Simulation summary

Crystal  Space group  Theory  Result
ordered K₀.₅Na₀.₅BiTi₂O₆  Amm2  r2SCAN+SOC  VB spin splitting 0.00 meV; spin-orbit-induced spin splitting in the conduction band 22 meV; spin-splitting strength α in the conduction band 0.33 eV Å
Cu₂ZrTeS₂  C2/m  r2SCAN  centre of gravity of the occupied Te 5p states with respect to the top of the valence band -3.65 eV; sulfur 3p occupation number per atom 4.7; centre of gravity of the occupied S 3p states with respect to the top of the valence band -4.23 eV
RbRu(SO₄)₂  C2/m  r2SCAN shifted to the HSE06 gap  refractive index n (λ → ∞) 1.74; optical dielectric constant 3.02; index of refraction n for 589 nm light 1.78; birefringence in the long-wavelength limit 0.119; birefringence value (Δn) at λ = 589 nm 0.169; photon energy at which the direct absorption coefficient reaches 1 μm⁻¹ 2.81 eV
ordered SrAg₂Sb₀.₅As₁.₅  P4̄m2  r2SCAN  imaginary part of the interband dielectric function at 3 eV 10; imaginary part of the interband dielectric function at 5 eV 6.4
HF  Cmcm  HSE06  calculated bandgap energy 9.77 eV
PrOI  P4/nmm  r2SCAN+rVV10  mean Bader effective charge QB of Pr 2.12 e; mean Bader effective charge QB of O -1.40 e; mean Bader effective charge QB of I -0.72 e
Ba₃Mg  P4/mmm  r2SCAN  ρ × λ (worst axis) 40.8 ×10⁻¹⁶ Ω m²; spin polarization of the current -9 %
Ti₅V₈  R3̄m  r2SCAN  logarithmic volume derivative of the magnetic moment 4.58; hydrostatic bulk modulus 123 GPa
LaNi₃Ga₂  P6/mmm  r2SCAN  N(EF) 0.54 per eV per atom
L12 MnPd₃  Pm3̄m  r2SCAN  logarithmic volume derivative of the magnetic moment 0.26; hydrostatic bulk modulus 162 GPa
CrSb₂F₁₂  P1̄  r2SCAN+U+rVV10  chromium site moment 3.16 Bohr magnetons
NaZn(SO4)F  C2/c  r2SCAN  mean Bader effective charge QB of Na 0.91 e; mean Bader effective charge QB of Zn 1.51 e; mean Bader effective charge QB of S 4.07 e; mean Bader effective charge QB of O -1.43 e; mean Bader effective charge QB of F -0.78 e
ZnInAlF₆  Imma  r2SCAN  hydrostatic bulk modulus 55.4 GPa
C₁₀H₆Br₄Cl₂CuN₂  C2/c  r2SCAN+rVV10  mean Bader effective charge QB of Cu 1.03 e; mean Bader effective charge QB of C 0.21 e; mean Bader effective charge QB of N -1.31 e; mean Bader effective charge QB of H 0.13 e; mean Bader effective charge QB of Br -0.01 e; mean Bader effective charge QB of Cl -0.62 e
C₃₀H₂₂N₄O₈  P1̄  r2SCAN+SOC  r2SCAN-calculated gap including spin-orbit effects 2.46 eV
Sr3PtO6  R-3  HSE06  calculated bandgap energy 0.52 eV